Simulation summary

| crystal | symmetry | system | functional | remark | result |
|---|---|---|---|---|---|
| alpha-germanium | - | Al_Ge-N_Ge pair, at the experimental lattice constants, -1 charge state, spin-1/2, near-Cs symmetry | DD-PBE0 on HSE06 geometries | this charge is never the stable one | total spin population on the Al atoms 0.01 electrons; total spin population on the Ge atoms 0.86 electrons; total spin population on the N atoms 0.13 electrons |
| α-aluminum oxide | #167 | Y_Al-Zr_Al pair, defect charge 0, electron spin 1/2, point symmetry ~C3 | r2SCAN on HSE06 geometries | - | total spin population on the Al atoms 0.02 electrons; total spin population on the O atoms 0.28 electrons; total spin population on the Y atoms 0.12 electrons; total spin population on the Zr atoms 0.58 electrons |
| 4H-silicon carbide | - | Al_Si-Fᵢ pair, 4H structure, defect charge -1, electron spin 1/2, hexagonal silicon lattice position, roughly C1 symmetry | PBEsol on HSE06 geometries | this charge is never the stable one | total spin population on the Al atoms 0.04 electrons; total spin population on the C atoms 0.82 electrons; total spin population on the F atoms 0.06 electrons; total spin population on the Si atoms 0.07 electrons |
| wurtzite aluminum nitride | #186 | Ca_Al-Hᵢ pair, net charge -1, electron spin 1/2, roughly Cs local symmetry | PBEsol on HSE06 geometries | this charge is never the stable one | total spin population on the Al atoms 0.09 electrons; total spin population on the Ca atoms 0.00 electrons; total spin population on the H atoms 0.45 electrons; total spin population on the N atoms 0.45 electrons |
| zircon-type hafnium silicate | - | Al_Si-Ti_Hf pair, defect charge +2, electron spin 3/2, point symmetry ~C1 | HSE | - | total spin population on the Al atoms -0.01 electrons; total spin population on the Hf atoms -0.04 electrons; total spin population on the O atoms 3.09 electrons; total spin population on the Si atoms -0.01 electrons; total spin population on the Ti atoms -0.04 electrons |
| bixbyite yttria | - | Al_Y, defect charge -1, S = 1/2, Y position (6 × O, d_avg = 2.28 Å), ~C1 point symmetry | r2SCAN on HSE06 geometries | - | total spin population on the Al atoms 0.00 electrons; total spin population on the O atoms 0.38 electrons; total spin population on the Y atoms 0.61 electrons |